Simulation summary

Within spin-polarised G₀W₀@HSE06 (with PBEsol+U's spin-orbit coupling added), V<sub>2</sub>HfO<sub>6</sub> (P4<sub>2</sub>/mnm) (start: HSE06) is found to have a SOC-corrected G₀W₀ bandgap (HSE06 starting point) of 2.36 eV, a CBM spin splitting (G0W0+SOC, HSE06 starting point) of 0.66 eV and an E(lowest empty d) − E<sub>CBM</sub> (G₀W₀/HSE06 + SOC) of 0.00 eV.
TiTaO4 (I41md) (start: HSE06) was studied in spin-polarised G₀W₀@HSE06 (with PBEsol+U's spin-orbit coupling added), where its SOC-corrected G₀W₀ bandgap (HSE06 starting point) equals 2.35 eV, its CBM spin splitting (G0W0+SOC, HSE06 starting point) equals 0.00 eV and its E(lowest empty d) − E<sub>CBM</sub> (G₀W₀/HSE06 + SOC) equals 0.00 eV.
cobalt(II) aluminate (CoAl<sub>2</sub>O<sub>4</sub>) (Fd-3m) (start: HSE06) was studied in spin-polarised G₀W₀@HSE06 (with r²SCAN+U's spin-orbit coupling added), where its SOC-corrected G₀W₀ bandgap (HSE06 starting point) equals 6.13 eV, its CBM spin splitting (G0W0+SOC, HSE06 starting point) equals 0.00 eV and its E(lowest empty d) − E<sub>CBM</sub> (G₀W₀/HSE06 + SOC) equals 0.51 eV.